First-principles data

Within r2SCAN+SOC, the (001) surface of HfPd2Au6 (space group C2/m) (12.3 Å film) is found to have a density of states within about 0.2 eV of the Fermi energy of 0.357 states/eV per atom.
Ag<sub>2</sub>Cu<sub>2</sub>In(10-11) (space group No. 166) (10.0 Å thin film) was studied in HSE (remark: doubtful: it includes the strain energy of another functional's geometry), where its E<sub>surf</sub> equals 0.48 J m⁻².
A neutral C vacancy (site 1 of 2) in a sheet of ZnB2C8N8 (19-atom cell) was studied in GGA-PBEsol (remark: doubtful), where its valence band maximum below the vacuum level equals 9.14 eV.
Ag<sub>5</sub>Zn<sub>2</sub>Ga<sub>4</sub> (space group No. 12) was studied in HSE, where its calculated energy band gap equals 0.00 eV.
Within GGA-PBEsol, Mg<sub>3</sub>HfPd<sub>4</sub>(110) (space group No. 123) (6.9 Å thin film) is found to have a workfunction of 4.16 eV.
TaCo<sub>2</sub>NiSi<sub>5</sub>(11-20) (space group No. 156) (7.6 Å thin film) was studied in GGA-PBEsol, where its E<sub>surf</sub> equals 2.12 J m⁻².
ordered AlP<sub>0.5</sub>As<sub>0.5</sub>(11-20) (space group No. 166) (5.4 Å thin film) was studied in GGA-PBEsol, where its density of states within about 0.2 eV of the Fermi energy equals 0.341 states/eV per atom.
Within r2SCAN+rVV10, a neutral missing Ni atom (site 1 of 5) in VNi<sub>14</sub>Ge (space group No. 123) (supercell of 32 atoms) (remark: doubtful) is found to have a density of states within about 0.4 eV of the Fermi energy of 0.932 states/eV per atom, a spin polarisation near the Fermi level of -59.43 %, a total magnetization of the cell of 11.55 Bohr magnetons and a maximum spin magnetic moment on a single atom of 0.941 Bohr magnetons.